Computed values

Task: estimate the r²SCAN+rVV10 result for Sn:ZrO₂ in the antipolar Pbca phase, 6.25 cation% Sn (ε_xx = ε_yy = 0% referred to the polar phase's (111) plane, this phase's own lowest-energy orientation, one SQS realization, Zr₃₀Sn₂O₆₄).
Answer: Bader charge of Sn (average) 2.60 e, Bader charge of Zr (average) 2.69 e and Bader charge of O (average) -1.34 e

Task: estimate the r²SCAN+rVV10 result for Sn-substituted Hf₀.₅Zr₀.₅O₂ (monoclinic, P21/c) with a Sn cation fraction of 6.25% (ε_xx = ε_yy = +2% referred to the polar phase's (001) plane, this phase's own lowest-energy orientation, one SQS realization, Hf₁₅Zr₁₅Sn₂O₆₄).
Answer: Bader charge of Sn (average) 2.60 e